Simulation summary

[r2SCAN+rVV10] wurtzite AlN with Y on 16.7% of the cation sites, (0001) film at +3% biaxial strain, one quasi-random Al40Y8N48 cell: crystal volume per cation-sublattice site = 23.63 Å³, c/a lattice parameter ratio = 1.490, mean wurtzite internal parameter u = 0.3983, mean in-plane stress (tensile positive) = 9.8 GPa